DFT results

Q: What does HSE06+D3(BJ) give for PdPtSn2S8 in P-1?
A: The computed band gap Eg is 1.05 eV.

Q: What does vdW-DF2 give for the (10-10) surface of ScZrIn in P63/mmc (8.6 Å film)?
A: The electron work function is 3.90 eV.

Q: What does r²SCAN give for a neutral silver vacancy (V_Ag) (site 3 of 4) in Ag4Al3 in P1 (28 atoms per supercell)?
A: The electronic DOS in a window of about ±0.4 eV centered on the Fermi energy is 0.289 states/eV per atom.

Q: What does HSE06+D3(BJ) give for Hf2ZrS4Se2 in P3m1?
A: The computed largest gap near EF is 1.130 eV and the computed energy gap between occupied and unoccupied states is 1.130 eV.

Q: What does GGA-PBEsol give for Co substituting for Fe (next to 4 Fe, 3 Ni and 5 Pt) in Fe5Pt4Ni4 in P-1 (1 in 10)?
A: The electronic DOS in a window of about ±0.4 eV centered on the Fermi energy is 1.099 states/eV per atom, the degree of spin polarisation around EF is -41.72 %, the cell spin magnetic moment is 34.52 μ_B and the maximum spin magnetic moment on a single atom is 2.836 μ_B.

Task: estimate the r²SCAN result for a neutral Ni vacancy (site 2 of 3) in CoPt6Ni5 in P4/mmm (48-atom cell, from the pure elements).
Answer: energy of formation 1.19 eV

Q: What does SCAN+rVV10 give for Sc2MoO6 in P4_2/mnm?
A: The orientationally averaged effective hole mass (harmonic average) is 2.238 m0.

Task: estimate the r²SCAN result for K substituting for Ce in CeNi2Al3 in P6/mmm (1 in 6).
Answer: electronic DOS in a window of about ±0.4 eV centered on the Fermi energy 1.222 states/eV per atom